Simulation summary

DFT (r2SCAN) predicts that orthorhombic La₃Y₂Si₅ (space group Cmcm) has an enthalpy of formation of -0.83 eV/atom.
DFT (r2SCAN) gives AlMoO4 (space group Cmmm) an enthalpy of formation of -2.57 eV/atom.